Calculated properties

hexagonal close-packed zinc (under uniaxial strain of +1% in the [0001] direction) was studied in PET-OMat-S (machine-learned potential) (remark: doubtful: it relaxed to a cell whose proportions differ from the given one's by over 8%), where its softest optical mode frequency at q = 0 (negative if unstable) equals 62.37 1/cm. Within SevenNet-l3i5 (machine-learned potential), the magnesium zinc sulfide Mg5Zn2S7 (space group #71) is found to have a softest optical mode frequency at q = 0 (negative if unstable) of -69.29 1/cm. ordered Mg0.75Zn0.25O (space group #25) was studied in DFT (PBEsol), where its softest optical mode frequency at q = 0 (negative if unstable) equals 90.80 1/cm, its direction-averaged optical dielectric constant equals 3.396 and its n_avg (long-wavelength limit, mean over directions) equals 1.843. Within MACE-MPA-0 (machine-learned potential), the hafnium niobium titanium oxide HfNbTiO6 (space group #44) is found to have a softest optical mode frequency at q = 0 (negative if unstable) of -104.0 1/cm. yttrium tantalate (YTaO4) (space group #115) was studied in SevenNet-l3i5 (machine-learned potential), where its softest optical mode frequency at q = 0 (negative if unstable) equals -172.1 1/cm. Within PET-OMAD-S (machine-learned potential), the potassium tantalum sulfide KTaS3 (space group #160) (remark: doubtful) is found to have a softest optical mode frequency at q = 0 (negative if unstable) of 59.72 1/cm. Mg2SSe (space group P3m1) was studied in PET-MAD-S 1.6 (machine-learned potential), where its softest optical mode frequency at q = 0 (negative if unstable) equals 75.71 1/cm. CrLiAsI (space group #156) was studied in PBEsol+U, where its softest optical mode frequency at q = 0 (negative if unstable) equals 84.81 1/cm. A 2D sheet of HfSnSSe3 was studied in DFT (r2SCAN), where its softest optical mode frequency at q = 0 (negative if unstable) equals 44.91 1/cm. Within PET-OMat-S+D3(BJ) (machine-learned potential), In4Te2SeS (space group #156) is found to have a softest optical mode frequency at q = 0 (negative if unstable) of 17.26 1/cm. Within BLYP, a 2D sheet of germanium monosulfide (GeS) (isotropic in-plane strain of +1%) is found to have a softest optical mode frequency at q = 0 (negative if unstable) of 93.86 1/cm. intermetallic NbMnCoAl (space group #216) ((001)-plane biaxial strain: -1.5%) was studied in MACE-MPA-0 (machine-learned potential), where its softest optical mode frequency at q = 0 (negative if unstable) equals 214.5 1/cm. lithium iodide (LiI) (space group #186) was studied in DFT (PBE), where its softest optical mode frequency at q = 0 (negative if unstable) equals 32.20 1/cm, its direction-averaged optical dielectric constant equals 3.158, its n_avg (long-wavelength limit, mean over directions) equals 1.777 and its birefringence Δn (n_e − n_o) equals 0.008. Experiment gives LiI (Fm-3m) an electronic permittivity of 3.8. Experiment gives LiI (NaCl type, Fm-3m) a refractive index of 1.955 (at 589 nm, 291 K). In4GaNAs4 (space group I-4m2) was studied in PET-OMAD-S (machine-learned potential), where its softest optical mode frequency at q = 0 (negative if unstable) equals 38.74 1/cm. Within PET-OMAD-S (machine-learned potential), the yttrium scandium aluminum nitride YScAlN3 (space group #44) is found to have a softest optical mode frequency at q = 0 (negative if unstable) of -212.7 1/cm. Within DFT (PBE), a 2D sheet of tungsten disulfide (WS2) (isotropic in-plane strain of -1%) is found to have a softest optical mode frequency at q = 0 (negative if unstable) of 285.0 1/cm. Within PET-OMat-S (machine-learned potential), delafossite copper indium oxide (space group #166) is found to have a softest optical mode frequency at q = 0 (negative if unstable) of 126.3 1/cm. Within PBEsol+D3(BJ), GaB3N2P2 (space group #25) is found to have a softest optical mode frequency at q = 0 (negative if unstable) of -203.4 1/cm. Within DFT (PBE), Ge2ZrTiO6 (space group #107) is found to have a softest optical mode frequency at q = 0 (negative if unstable) of -175.0 1/cm, a direction-averaged optical dielectric constant of 5.593, a n_avg (long-wavelength limit, mean over directions) of 2.365 and a birefringence Δn (n_e − n_o) of -0.046. the hafnium titanium tantalum silicide HfTi2TaSi8 (space group #6) was studied in PET-OMAD-S (machine-learned potential), where its softest optical mode frequency at q = 0 (negative if unstable) equals 116.6 1/cm. the zirconium zinc germanide ZrZn2Ge (space group #123) was studied in SevenNet-0 (machine-learned potential), where its softest optical mode frequency at q = 0 (negative if unstable) equals 63.02 1/cm. Within Tersoff (force field), Ge3Si5 (space group P3m1) (-1.5% biaxial strain in the (0001) plane, other dimensions held) is found to have a softest optical mode frequency at q = 0 (negative if unstable) of 81.68 1/cm. γ-gallium selenide was studied in r2SCAN+D3(BJ)-ATM, where its softest optical mode frequency at q = 0 (negative if unstable) equals 59.35 1/cm. Within DFT (PBE), SiC7 (space group P-43m) (+2% biaxial strain in the (001) plane) is found to have a softest optical mode frequency at q = 0 (negative if unstable) of 518.6 1/cm and a direction-averaged optical dielectric constant of 6.586.